1. a-InGaZnO (In:Ga:Zn = 2:3:1), O atom (bonded to 2 Ga; to 1 In and 2 Ga without the defect; 1.41 Å from the defect) at interstitial H (charge -1; as a hydroxyl; nearest metals Ga at 2.4 Å, Ga at 2.5 Å, In at 2.6 Å, Ga at 2.8 Å and In at 3.2 Å): LAK on r²SCAN geometries (remark: such values missed their lab check; a learned potential made the glass; the structure isn't a minimum in HSE06; metals trap two of the electrons, and in HSE06 such forms are almost never as stable as charge +1) ¹⁷O QCC (C_Q) -3.69 MHz
2. reaction AlH3(N(CH3)3)* → AlH2(N(CH3)3)* + H* on Al-terminated Al3Ti(110) precovered with 7.1 CH3 per nm², supercell area of 1.4 nm²: r²SCAN+rVV10//rev-vdW-DF2 (remark: the same calculation in rev-vdW-DF2 missed its lab check on clean surfaces' barriers; the layer has a lower arrangement that the search missed; the layer rearranges into a higher form than its reference, and a lower one may exist; the search may have missed a lower arrangement of the layer; the layer is metastable) saddle-point energy with respect to the gaseous reactant -0.79 eV, transition-state energy relative to that on the clean surface, both referenced to the gas phase 0.82 eV
3. amorphous In-Zn-O with In:Zn = 2:1, Zn atom (bonded to 5 O; 3.82 Å from the defect) at an O vacancy (charge 0; the missing O was bonded to 3 In and 1 Zn; nearest metals Zn at 1.8 Å, In at 1.8 Å, In at 2.5 Å, In at 2.7 Å and Zn at 3.8 Å): r2SCAN (remark: such values missed their lab check; a learned potential made the glass) QCC C_Q for Zn-67 -18.5 MHz, quadrupole asymmetry parameter η 0.61
4. h-boron nitride, oxygen–vacancy defect pair (O_N–V_B), at the measured lattice, charge -1, spin 1/2, about C2v symmetry, nucleus: B with 3 N at 1.40 to 1.49 Å, 1.4 Å from the atom with the most spin, mean of 2 alike: HSE06 (remark: in a test radical the isotropic part was over 25% off the all-electron value) isotropic ¹¹B hyperfine coupling constant 9.22 MHz, dipolar hyperfine coupling T of ¹¹B (A∥ = a_iso + 2T) 5.24 MHz
5. HZO [Pc], aluminum–gallium defect pair (Al_Zr–Ga_Hf), polar orthorhombic phase, Hf and Zr in alternate (001) planes, charge -1, spin 1/2, about C1 symmetry, nucleus: O with 2 Zr at 2.01 to 2.24 Å and 1 Hf at 2.13 Å, 2.63 Å from the atom with the most spin: DD-PBE0 on HSE06 geometries (remark: this charge is never the stable one) ¹⁷O isotropic hyperfine coupling constant -11.5 MHz, axial component of the ¹⁷O hyperfine tensor, (A∥ − A_iso)/2 -10.5 MHz, e²qQ/h for ¹⁷O 1.62 MHz, ∫(ρ↑ − ρ↓) dV over the atom's Voronoi cell 0.059 electrons
6. the reaction N2H4* → NH2NH* + H* on Ru(0001) precovered with 3.1 Me-amd per nm², 1.59 nm² cell, Me-amd: N,N'-dimethylacetamidinate: harmonic transition-state theory on RPBE//rev-vdW-DF2 log10 of the reverse rate constant in s⁻¹ at 300 °C, per site at unit coverages 0.7
7. amorphous Ga-Zn-O with Ga:Zn = 1:2, O atom (of a hydroxyl; neighbours Ga at 1.91 Å (which has 4 O), Zn at 2.02 Å (4 O); H at 0.984 Å; 0.98 Å from the defect) at interstitial H (charge +1; as a hydroxyl; nearest metals Ga at 2.5 Å, Zn at 2.5 Å, Zn at 2.8 Å, Ga at 3.0 Å and Zn at 3.3 Å), convolved with a 1 eV broadening function, energies calibrated on the observed peak of ZnO: r²SCAN with a full core hole (remark: not checked against measurements; a learned potential made the glass; includes a lasting rearrangement of the glass) absolute height of the 1st of 3 peaks in the oxygen K-edge absorption spectrum 1.15 Mb, O K-edge absorption cross section at the 2nd of 3 peaks 1.61 Mb, σ_peak (O K-edge XAS, peak 3 of 3) 0.41 Mb
8. β-Si3N4(0001) surface with 6.0 NH2/nm² and 6.0 NH/nm², reaction N-H* + SiCl4 → N-SiCl3* + HCl (first ligand exchange), 1.50 nm² supercell: RPBE//r²SCAN+rVV10 (remark: r2SCAN+rVV10 missed its lab check on barriers; a lower path may exist) reverse barrier (largest rise from a minimum to a saddle) -0.01 eV